- Mo1 Ta7 (112̄0) (R3̄m), 4.6 Å thick film: r²SCAN mean distance to the nearest neighbour 2.638 Å, distance between the film's outermost nuclei 2.235 Å, shortest distance between two atoms 2.561 Å